[PBEsol on r²SCAN geometries] bare MgO(100) slab, one impact of a neutral 50 eV Ar atom, incident along the normal, aimed at a point 0.1 Å from the middle of the widest gap between the top atoms, on a line that passes 1.40 Å from O at the top and 1.45 Å from Mg at the top, slab at 0 K (remark: not checked against measurements; one trajectory, not a mean): ΔE_lasting = E(relaxed slab with Ar) + E(whatever left it, at rest) − E(untouched slab) − E(free Ar) = 7.12 eV
[PBEsol on r²SCAN geometries] Si(111), with one H on each top Si atom, one impact of a neutral 50 eV Ar atom, incident along the normal, aimed at a point 0.1 Å from the highest Si atom, on a line that passes 0.10 Å from H 1.5 Å above the top and 0.10 Å from Si at the top, slab at 0 K (remark: not checked against measurements; the slab is thin for this impact; one trajectory, not a mean): net energy change of the relaxed slab plus any departed species at rest, relative to the pristine slab and the free projectile = 8.74 eV